An O atom (bonded to 1 Si at 1.53 Å; 0.0 Å from the defect's centre; 5.5 Å into the amorphous SiO2 from the interface) at an O dangling bond (backed by one Si) (charge -1; 5.5 Å into the amorphous SiO2 from the interface) in a stack of SiO<sub>2</sub>/Si(001) (model 3) was studied in HSE06 ΔSCF (remark: atoms' shifts narrowly missed their lab check; one small model of the interface), where its O 1s core-level shift with respect to the mean binding energy in the interior of a-SiO<sub>2</sub> without the defect equals -5.43 eV.

An O atom (bonded to H and C, and to Hf of the surface; donating an H bond to O) of intact adsorbed iPrOH on HfO<sub>2</sub>(-111) (monoclinic, clean surface) (coverage 0.76 × 10¹⁴ cm⁻²) was studied in PBEsol ΔSCF on r2SCAN+rVV10 geometries (remark: not checked against measurements), where its core-level O 1s binding-energy shift (relative to O bonded to H and C in gaseous iPrOH) equals -0.82 eV.

Within LAK ΔSCF on r2SCAN geometries, an O atom (neighbours Ga at 1.81 Å (which has 4 O), In at 2.01 Å (4 O), Zn at 2.02 Å (4 O); 1.88 Å from the defect) at an O vacancy (charge +2; the missing O was bonded to 2 In, 1 Ga and 1 Zn; nearest metals Ga at 2.1 Å, Zn at 2.4 Å, In at 2.4 Å, In at 2.6 Å and Ga at 3.2 Å) in amorphous In-Ga-Zn oxide (In:Ga:Zn = 2:1:2) (remark: not checked against measurements; a learned potential made the glass; without the cell's charged background, about 0.2 eV higher per unit of positive charge) is found to have an O 1s chemical shift in binding energy, referenced to the average of all O sites in the defect-free film of 0.90 eV.

A random atom in low-density non-crystalline InGaZnO<sub>4</sub> (mass density 5.53 g/cm³) (pristine) was studied in HSE06 ΔSCF on r2SCAN geometries (remark: not checked against measurements; a learned potential made the glass), where its O 1s core-level binding energy shift relative to the O average in the defect-free film, averaged over the 4 sites bonded to 1 Ga and 3 Zn equals 0.17 eV, its O 1s core-level binding energy shift relative to the O average in the defect-free film, averaged over the 4 sites bonded to 2 In and 1 Ga equals -0.07 eV, its average O 1s chemical shift for oxygen bonded to 2 In, 1 Ga and 1 Zn (5 sites, relative to the mean oxygen binding energy in the defect-free film) equals 0.17 eV, its O 1s core-level binding energy shift relative to the O average in the defect-free film, averaged over the 5 sites bonded to 2 In and 2 Zn equals -0.26 eV, its O 1s core-level shift (CLS) averaged over the 4 sites with 4 In as bonded neighbours and referenced to the mean O binding energy in the defect-free film equals -0.08 eV and its O 1s core-level binding energy shift relative to the O average in the defect-free film, averaged over the 6 sites bonded to 1 In and 2 Ga equals 0.15 eV.

An O atom (of a hydroxyl; neighbours Zn at 1.99 Å (which has 4 O), In at 2.20 Å (6 O), In at 2.27 Å (6 O); H at 1.023 Å; 1.02 Å from the defect) at interstitial H (charge -1; as a hydroxyl; nearest metals Zn at 2.0 Å, In at 2.4 Å, In at 2.7 Å, In at 2.7 Å and In at 3.0 Å) in amorphous In-Zn oxide (In:Zn = 1:1) was studied in r2SCAN ΔSCF (remark: a learned potential made the glass; metals trap two of the electrons, and in HSE06 such forms are almost never as stable as charge +1; without the cell's charged background, about 0.2 eV higher per unit of positive charge), where its O 1s chemical shift in binding energy, referenced to the average of all O sites in the defect-free film equals 0.66 eV.

The O atom (of those within 4 Å) whose 1s level changes most at an O vacancy holding one H (charge -1; with two electrons trapped on metals) in amorphous indium zinc oxide with an atomic In:Zn ratio of 2:1 was studied in LAK ΔSCF on r2SCAN geometries (remark: not checked against measurements; a learned potential made the glass; without the cell's charged background, about 0.2 eV higher per unit of positive charge; most sites may ionize in a larger cell; some sites aren't minima in HSE06; most sites include a lasting rearrangement of the glass; most sites are probably less stable than at charge +1), where its O 1s XPS binding-energy shift from the element's mean in the defect-free film (4-site average) equals -0.45 eV, its shift in O 1s core-electron binding energy (ΔCEBE) from the O average of the film without defects, minimum of 4 sites equals -0.82 eV and its maximum ΔE<sub>B</sub>(O 1s) over 4 sites, referenced to the mean for O in the defect-free film equals 0.00 eV.

Within HSE06 ΔSCF on r2SCAN+rVV10 geometries, an O atom (bonded to C and Ti, and to Si of the surface) of intact adsorbed Ti(OMe)4 on OH-terminated amorphous SiO<sub>2</sub> (4.1 OH nm⁻²) (coverage 0.69 × 10¹⁴ cm⁻²) (remark: not checked against measurements; one small patch, and a learned potential made the glass; the surface is metastable, as it has a lower form) is found to have a core-level O 1s binding-energy shift (relative to O bonded to C and Ti in gaseous Ti(OMe)4) of 1.58 eV.

Within r2SCAN ΔSCF, an O atom (of a hydroxyl; neighbours In at 2.11 Å (which has 6 O), In at 2.14 Å (6 O); H at 0.983 Å; 0.98 Å from the defect) at interstitial H (charge -1; as a hydroxyl; nearest metals In at 2.6 Å, Ga at 2.7 Å, In at 2.7 Å, In at 3.1 Å and Zn at 3.2 Å) in amorphous mixed oxide of indium, gallium and zinc in the atomic proportions 10:1:1 (remark: a learned potential made the glass; metals trap two of the electrons, and in HSE06 such forms are almost never as stable as charge +1; includes a lasting rearrangement of the glass; without the cell's charged background, about 0.2 eV higher per unit of positive charge) is found to have an O 1s chemical shift in binding energy, referenced to the average of all O sites in the defect-free film of 1.88 eV.

Within r2SCAN ΔSCF on HSE06 geometries, an O atom (bonded to 2 Ge at 1.74 to 1.75 Å with an angle of 132°; 5.0 Å into the amorphous GeO2 from the interface) in a stack of N-incorporated GeO<sub>2</sub> on Ge(001) (remark: atoms' shifts narrowly missed their lab check; one small model of the interface) is found to have an O 1s chemical shift from the average binding energy in the bulk-like region of the amorphous GeO<sub>2</sub> of 0.02 eV.

An O atom (of a hydroxyl; neighbours Ga at 1.84 Å (which has 4 O), Zn at 2.14 Å (5 O), In at 2.28 Å (4 O); H at 1.026 Å; 1.03 Å from the defect) at interstitial H (charge -1; as a hydroxyl; nearest metals Ga at 2.4 Å, Ga at 2.6 Å, Zn at 2.6 Å, In at 2.7 Å and In at 2.8 Å) in amorphous In-Ga-Zn oxide (In:Ga:Zn = 5:1:3) was studied in r2SCAN ΔSCF (remark: a learned potential made the glass; it may ionize in a larger cell; metals trap two of the electrons, and in HSE06 such forms are almost never as stable as charge +1; includes a lasting rearrangement of the glass; without the cell's charged background, about 0.2 eV higher per unit of positive charge), where its O 1s chemical shift in binding energy, referenced to the average of all O sites in the defect-free film equals 1.82 eV.

Within r2SCAN ΔSCF, an O atom (neighbours Zn at 2.06 Å (which has 3 O), Zn at 2.08 Å (4 O), Zn at 2.09 Å (5 O), In at 2.14 Å (5 O); 2.6 Å from the defect) at an O vacancy holding one H (charge +1; as H on metal; the missing O was bonded to 1 In and 3 Zn; nearest metals Zn at 2.0 Å, Zn at 2.0 Å, In at 2.4 Å, Zn at 2.4 Å and Zn at 3.2 Å) in amorphous indium zinc oxide with an atomic In:Zn ratio of 1:3 (remark: not checked against measurements; a learned potential made the glass; without the cell's charged background, about 0.2 eV higher per unit of positive charge) is found to have an O 1s chemical shift in binding energy, referenced to the average of all O sites in the defect-free film of -0.42 eV.

An O atom (of a hydroxyl; neighbours In at 2.20 Å (which has 5 O), Zn at 2.27 Å (4 O), In at 2.49 Å (6 O); H at 0.977 Å; 0.98 Å from the defect) at interstitial H (charge +1; as a hydroxyl; nearest metals Zn at 2.6 Å, In at 2.6 Å, In at 2.6 Å, Zn at 3.0 Å and Ga at 3.0 Å) in amorphous In-Ga-Zn oxide (In:Ga:Zn = 2:1:1) was studied in HSE06 ΔSCF on r2SCAN geometries (remark: a learned potential made the glass; without the cell's charged background, about 0.2 eV higher per unit of positive charge), where its O 1s chemical shift in binding energy, referenced to the average of all O sites in the defect-free film equals 1.55 eV.

Within r2SCAN ΔSCF, Cl<sub>O</sub> in alpha-Al<sub>2</sub>O<sub>3</sub> (charge +1, atom: O with 4 Al at 1.77 to 2.05 Å, 3.9 Å from the defect) (remark: such values missed their lab check) is found to have a binding-energy shift of the O 1s photoemission peak from its position in the defect-free material of 0.72 eV, an initial-state component of the oxygen 1s XPS chemical shift, referenced to the defect-free host of 0.64 eV and a final-state term of the O 1s CLS (referenced to the defect-free bulk) of 0.08 eV.

Within PBEsol ΔSCF on HSE06 geometries, an O atom (bonded to 3 Al at 1.83 to 1.92 Å and 1 Hf at 2.38 Å; 0.8 Å into the amorphous Al2O3 from the interface) in a stack of orthorhombic HfO<sub>2</sub>(100) film on an amorphous Al<sub>2</sub>O<sub>3</sub> substrate (remark: atoms' shifts narrowly missed their lab check; one small model of the interface; the band offset between the layers probably has the wrong sign) is found to have an O 1s photoelectron peak shift in binding energy, zeroed at the mean line within the orthorhombic HfO<sub>2</sub> film of 0.82 eV, an initial-state part of the O 1s shift (relative to the mean line inside the orthorhombic HfO2) of 0.11 eV and a final-state (screening) part of the O 1s shift (relative to the mean line inside the orthorhombic HfO2) of 0.71 eV.

An O atom (bonded to H and C; donating an H bond to O) of intact adsorbed HCOOH on Mo(110), with half a layer of O in threefold hollows (2×1) (coverage 0.89 per nm²) was studied in r2SCAN ΔSCF on r2SCAN+rVV10 geometries (remark: not checked against measurements; at best metastable, as a reacted form is lower), where its O 1s BE shift (adsorbate-free surface WF added, ref. O bound to H and C in HCOOH gas) equals -2.37 eV, its initial-state part of the O 1s shift (relative to O bonded to H and C in gaseous HCOOH, after adding the adsorbate-free surface's work function) equals 1.08 eV and its final-state (screening) part of the O 1s shift (relative to O bonded to H and C in gaseous HCOOH, after adding the adsorbate-free surface's work function) equals -3.45 eV.

An O atom (of a hydroxyl; neighbours Ga at 1.91 Å (which has 4 O), In at 2.22 Å (6 O), In at 2.27 Å (6 O); H at 0.994 Å; 0.99 Å from the defect) at interstitial H (charge +1; as a hydroxyl; nearest metals Ga at 2.3 Å, In at 2.6 Å, In at 2.8 Å, In at 3.0 Å and In at 3.0 Å) in amorphous indium gallium oxide with an atomic In:Ga ratio of 3:1 was studied in LAK ΔSCF on r2SCAN geometries (remark: a learned potential made the glass; without the cell's charged background, about 0.2 eV higher per unit of positive charge), where its O 1s chemical shift in binding energy, referenced to the average of all O sites in the defect-free film equals 1.49 eV.

Zr<sub>Zn</sub> in wurtzite ZnO (charge +2, atom: O with 1 Zr at 1.99 Å and 3 Zn at 2.08 Å, 2.0 Å from the defect) was studied in HSE06 ΔSCF on r2SCAN geometries (remark: such values missed their lab check), where its binding-energy shift of the O 1s photoemission peak from its position in the defect-free material equals 1.62 eV.

Within r2SCAN ΔSCF on HSE06 geometries, an O atom (bonded to 2 In at 2.19 to 2.22 Å and 2 Hf at 2.28 to 2.35 Å; 0.3 Å into the amorphous In2O3 from the interface) in a stack of amorphous HfO2 on amorphous In2O3 (remark: atoms' shifts narrowly missed their lab check; one small model of the interface) is found to have an O 1s chemical shift from the average binding energy in the bulk-like region of the amorphous In<sub>2</sub>O<sub>3</sub> of 0.32 eV.

Within r2SCAN ΔSCF on HSE06 geometries, an O atom (bonded to 1 C at 1.39 Å and 1 Si at 1.64 Å with an angle of 104°; bonded to the added C; 2.0 Å into the amorphous SiO2 from the interface at the C face (000-1) of 4H-SiC) at interstitial C (charge -1; spin moment 1 μB; 1.8 Å into the amorphous SiO2 from the interface at the C face (000-1) of 4H-SiC) in a stack of SiO<sub>2</sub>/4H-SiC (polar faces) (remark: atoms' shifts narrowly missed their lab check; one small model of the interface; the mean of any spin-split line) is found to have an O 1s core-level shift with respect to the mean binding energy in the interior of a-SiO<sub>2</sub> without the defect of -1.14 eV.

Within HSE06 ΔSCF on r2SCAN geometries, an O atom (neighbours In at 2.09 Å (which has 5 O), In at 2.13 Å (6 O), In at 2.13 Å (5 O), In at 2.58 Å (6 O); 2.78 Å from the defect) at an O vacancy holding two H (charge 0; as two H on metals; the missing O was bonded to 4 In; nearest metals In at 2.0 Å, In at 2.2 Å, In at 2.3 Å, In at 2.6 Å and In at 3.7 Å) in am-In<sub>2</sub>O<sub>3</sub> (remark: not checked against measurements; a learned potential made the glass) is found to have an O 1s chemical shift in binding energy, referenced to the average of all O sites in the defect-free film of -0.02 eV.

Within RPBE ΔSCF on r2SCAN+rVV10 geometries, an O atom (bonded to C, and to Si of the surface) of intact adsorbed CO2 on clean NiSi(010) surface (indexed in Pnma with b as the shortest axis) (coverage 0.89 × 10¹⁴ cm⁻²) (remark: not checked against measurements; the thin slab distorts; the surface is metastable, as it has a lower form) is found to have an O 1s binding energy shift relative to O bonded to C in gas-phase CO<sub>2</sub> (work function of the adsorbate-free surface added) of -5.39 eV.

An O atom (bonded to 2 Si at 1.61 to 1.62 Å with an angle of 122°; 5.9 Å into the amorphous SiO2 from the interface) in a stack of amorphous SiO2 on amorphous InGaZnO4 (model 2) was studied in r2SCAN ΔSCF on HSE06 geometries (remark: atoms' shifts narrowly missed their lab check; one small model of the interface; includes this model's interface dipole), where its O 1s chemical shift from the average binding energy in the bulk-like region of the amorphous InGaZnO<sub>4</sub> equals 1.67 eV.

Within r2SCAN ΔSCF on HSE06 geometries, an O atom (bonded to 1 Si at 1.60 Å and 2 Hf at 2.21 to 2.35 Å; 0.2 Å into the amorphous Hf0.5Zr0.5O2 from the SiO2/Hf0.5Zr0.5O2 interface nearest the channel's upper face) in a stack of (001) silicon with Hf<sub>0.5</sub>Zr<sub>0.5</sub>O<sub>2</sub> over an interlayer of SiO<sub>2</sub> (remark: atoms' shifts narrowly missed their lab check; one small model of the interface; a final state kept from drawing electrons into an empty level; includes this model's interface dipole) is found to have an O 1s core-level shift (CLS) from the average BE inside the amorphous SiO<sub>2</sub> covering the channel's upper face of -0.94 eV.

An O atom (bonded to 3 Ti at 2.05 to 2.36 Å and 1 Hf at 2.08 Å; 2.1 Å from the defect's centre; 1.3 Å outside the electrode's outer plane that the polarization points towards) at interstitial H (2.5 Å into the orthorhombic Hf0.5Zr0.5O2 from the electrode's outer plane that the polarization points towards) in a stack of orthorhombic Hf0.5Zr0.5O2 between TiN(111) electrodes with 5.6 more O per nm² was studied in LAK ΔSCF on r2SCAN geometries (remark: atoms' shifts narrowly missed their lab check; one small model of the interface; the oxide has a head-to-head domain wall), where its O 1s core-level shift (CLS) referenced to the same atom in the defect-free cell equals -0.54 eV.

An O atom (bonded to 2 Al at 1.75 to 1.91 Å and 1 Ga at 2.00 Å; 4.4 Å from the defect's centre; 2.5 Å into the amorphous Al2O3 from the interface) at an As vacancy (charge +1; 1.9 Å into the In0.5Ga0.5As from the interface) in a stack of Al2O3 on cation-terminated In0.5Ga0.5As(001) was studied in HSE06 ΔSCF (remark: atoms' shifts narrowly missed their lab check; one small model of the interface; the alloy is an ordered stand-in), where its O 1s core-level shift with respect to the mean binding energy in the interior of a-Al<sub>2</sub>O<sub>3</sub> without the defect equals -0.58 eV.

Within HSE06 ΔSCF, an O atom (bonded to 2 Si at 1.63 Å with an angle of 135°; 4.8 Å from the defect's centre; 4.0 Å into the amorphous SiO2 from the interface) at an O vacancy (charge 0; 3.5 Å into the amorphous SiO2 from the interface) in a stack of (001)-oriented monoclinic HfO<sub>2</sub> on amorphous SiO<sub>2</sub> (remark: atoms' shifts narrowly missed their lab check; one small model of the interface) is found to have an O 1s core-level shift (CLS) referenced to the same atom in the defect-free cell of -0.06 eV.

An O atom (neighbours Zn at 1.95 Å (which has 4 O), Zn at 2.12 Å (5 O), In at 2.16 Å (5 O), In at 2.17 Å (5 O); 3.87 Å from the defect) at interstitial H (charge -1; as H on metal; nearest metals Zn at 1.6 Å, In at 2.0 Å, Zn at 2.3 Å, Zn at 2.8 Å and In at 3.3 Å) in amorphous indium zinc oxide with an atomic In:Zn ratio of 1:2 was studied in r2SCAN ΔSCF (remark: not checked against measurements; a learned potential made the glass; usually not the lowest form at this charge; without the cell's charged background, about 0.2 eV higher per unit of positive charge), where its O 1s chemical shift in binding energy, referenced to the average of all O sites in the defect-free film equals -0.18 eV.

An O atom (neighbours Ga at 1.82 Å (which has 4 O), Ga at 1.85 Å (4 O), In at 2.07 Å (5 O); 2.33 Å from the defect) at an O vacancy (charge +2; the missing O was bonded to 2 In, 1 Ga and 1 Zn; nearest metals Ga at 2.0 Å, In at 2.1 Å, In at 2.5 Å, Zn at 2.6 Å and Zn at 3.2 Å) in amorphous mixed oxide of indium, gallium and zinc in the atomic proportions 4:2:3 was studied in LAK ΔSCF on r2SCAN geometries (remark: not checked against measurements; a learned potential made the glass; without the cell's charged background, about 0.2 eV higher per unit of positive charge), where its O 1s chemical shift in binding energy, referenced to the average of all O sites in the defect-free film equals 0.58 eV.

An O atom (bonded to 1 Si at 1.61 Å and 1 Al at 1.70 Å with an angle of 147°; 0.8 Å into the amorphous SiO2 from the SiO2/HfO2 interface nearest the channel's upper face) in a stack of Si(001)/SiO<sub>2</sub>/HfO<sub>2</sub> structure with aluminum incorporated in the gate dielectric was studied in HSE06 ΔSCF (remark: atoms' shifts narrowly missed their lab check; one small model of the interface), where its O 1s core-level shift (CLS) from the average BE inside the amorphous SiO<sub>2</sub> covering the channel's upper face equals -0.48 eV.

An O atom (bonded to 1 Si at 1.59 Å and 1 Al at 1.71 Å with an angle of 114°; 2.2 Å into the amorphous SiO2 from the SiO2/Al2O3 interface nearest the channel's lower face) in a stack of (001) silicon with Al<sub>2</sub>O<sub>3</sub> over an interlayer of SiO<sub>2</sub> was studied in HSE06 ΔSCF (remark: atoms' shifts narrowly missed their lab check; one small model of the interface), where its O 1s core-level shift (CLS) from the average BE inside the amorphous SiO<sub>2</sub> covering the channel's upper face equals -1.32 eV.

Within HSE06 ΔSCF on r2SCAN+rVV10 geometries, an O atom (in C2H4O; bonded to C, and to Si of the surface) of reacted MeCHO (inserted into a surface Si-N bond) on amorphous Si3N4 with 4.3 NH2 and 4.3 NH per nm² (coverage 0.86 per nm²) (remark: not checked against measurements; one small patch, and a learned potential made the glass; the surface is metastable, as it has a lower form; other products may be lower) is found to have a core-level O 1s binding-energy shift (relative to O bonded to C in gaseous MeCHO) of -3.13 eV.

Within HSE06 ΔSCF on r2SCAN geometries, an O atom (neighbours Ga at 1.85 Å (which has 4 O), Ga at 1.89 Å (5 O), Ga at 2.04 Å (5 O); 2.37 Å from the defect) at an O vacancy (charge +2; the missing O was bonded to 3 Ga; nearest metals Ga at 2.1 Å, Ga at 2.1 Å, Ga at 2.3 Å, Ga at 2.7 Å and Ga at 3.1 Å) in amorphous Ga2O3 (remark: not checked against measurements; a learned potential made the glass; without the cell's charged background, about 0.2 eV higher per unit of positive charge) is found to have an O 1s chemical shift in binding energy, referenced to the average of all O sites in the defect-free film of 0.23 eV.